crystal  case  functional  remark  soft phonon frequency for polarization along a [cm-1]  wavenumber of the soft transverse optical phonon polarised along b [cm-1]  soft-mode frequency (E ∥ c) [cm-1]  fraction of the a-axis ionic permittivity due to the soft mode  soft-mode fraction of the ionic dielectric tensor component ε$_{ion}$,bb  soft-mode fraction of the ionic dielectric constant along c
4-formula-unit SrTiO$_3$ perovskite supercell with 1 Hf substituted for Ti  P1 film in (110) orientation, strained 0% along both in-plane directions, a ≤ b in the pseudocubic basis  GGA-PBEsol  the same calculation in r2SCAN+rVV10 missed its lab check; for one orientation of the dopants; the cell is polar, so this may be a frozen ferroelectric's response; r2SCAN+rVV10 missed a lab check of how strain shifts anatase's soft mode; omits the quantum motion that keeps real SrTiO3 non-polar  90  32  221  0.12  0.16  0.38
rutile cell of 8 TiO$_2$ formula units with substitution of 2 La for Ti and 2 F for O  most stable ordering identified (P1), optimized at zero stress, undistorted rutile axes labeled so that a ≤ b  r²SCAN+rVV10  this method missed its lab check; the rutile cell is partly reconstructed; undoped rutile TiO2 comes out much too soft  161  161  97  0.15  0.15  0.22
Ga-substituted SrTiO$_3$ perovskite (2 Ga replacing Ti, 1 O vacancy, 8-f.u. cell)  configuration: lowest-energy found, stress: none, space group: Pm, axes: pseudocubic (a ≤ b ≤ c)  GGA-PBEsol  the same calculation in r2SCAN+rVV10 missed its lab check; the cell is polar, so this may be a frozen ferroelectric's response; its symmetry isn't settled; omits the quantum motion that keeps real SrTiO3 non-polar  94  97  21  0.24  0.25  1
perovskite SrTiO$_3$ with 1 Sc and 1 Nb both substituting for Ti per 8 formula units  lowest-energy config. found, stress = 0, SG P1, pseudocubic a ≤ b ≤ c  GGA-PBEsol  the same calculation in r2SCAN+rVV10 missed its lab check; functionals give different space groups; the cell is polar, so this may be a frozen ferroelectric's response; omits the quantum motion that keeps real SrTiO3 non-polar  40  40  130  0.18  0.17  0.14
anatase polymorph of TiO$_2$ with substitution of 1 Ti by Lu and 1 O by F in every 8 formula units  lowest arrangement found, stress-free, space group Cmm2, the ideal anatase cell's axes a ≤ b  GGA-PBEsol  the same calculation in r2SCAN+rVV10 missed its lab check; the cell is polar, so this may be a frozen ferroelectric's response  126  53  341  0.14  0.39  0.49
perovskite BaSnO3  (111) film at -2% biaxial strain, space group C2/c, pseudocubic axes a ≤ b ≤ c  GGA-PBEsol  the same calculation in r2SCAN+rVV10 missed its lab check; its symmetry isn't settled; r2SCAN+rVV10 missed a lab check of how strain shifts anatase's soft mode  123  123  141  0.16  0.16  0.19
rutile cell of 8 TiO$_2$ formula units in which zirconium replaces 1 of the titanium atoms  (110) film at +2% biaxial strain, space group Cm, the ideal rutile cell's axes a ≤ b  r²SCAN+rVV10  this method missed its lab check; functionals disagree on how polar it is; for one orientation of the dopants; the cell is polar, so this may be a frozen ferroelectric's response; its symmetry isn't settled; r2SCAN+rVV10 missed a lab check of how strain shifts anatase's soft mode; undoped rutile TiO2 comes out much too soft  14  14  14  0.33  0.33  0.75
rutile-based superlattice of TiO$_2$ and HfO$_2$ layered parallel to the (101) plane  2 + 1 cation layers per period, relaxed at zero stress, P21/c, referred to the ideal rutile unit cell axes  GGA-PBEsol  the same calculation in r2SCAN+rVV10 missed its lab check; the rutile cell can't hold a distortion that may lower it; undoped rutile TiO2 comes out much too soft  64  46  64  0.25  0.69  0.46
rutile-based superlattice of TiO$_2$ and SiO$_2$ layered parallel to the (001) plane  Amm2 phase at zero stress, repeating sequence of 3 and 3 cation layers, undistorted rutile axes chosen with a ≤ b  GGA-PBEsol  the same calculation in r2SCAN+rVV10 missed its lab check; the cell is polar, so this may be a frozen ferroelectric's response; undoped rutile TiO2 comes out much too soft  138  138  321  0.28  0.28  0.19
rutile TiO$_2$ with 1 Ti replaced by Zn and 2 by Sb in a supercell of 8 formula units  lowest-energy configuration found, zero stress, space group Imm2, ideal rutile axes a ≤ b  r²SCAN+rVV10  this method missed its lab check; the cell is polar, so this may be a frozen ferroelectric's response; undoped rutile TiO2 comes out much too soft  47  47  237  0.68  0.68  0.22
r-TiO$_2$ (rutile phase)  (110) film at +3% biaxial strain, space group Ima2, the ideal rutile cell's axes a ≤ b  DFT-LDA  the same calculation in r2SCAN+rVV10 missed its lab check; the cell is polar, so this may be a frozen ferroelectric's response; r2SCAN+rVV10 missed a lab check of how strain shifts anatase's soft mode; undoped rutile TiO2 comes out much too soft  82  82  72  0.45  0.45  0.53
Ruddlesden-Popper Sr3Ti2O7 with 2 Al for Ti and 1 O vacancy in 2 formula units  lowest arrangement found, stress-free, space group Cmmm, the ideal Ruddlesden-Popper cell's axes a ≤ b  DFT-LDA  the same calculation in r2SCAN+rVV10 missed its lab check  187  187  204  0.20  0.20  0.40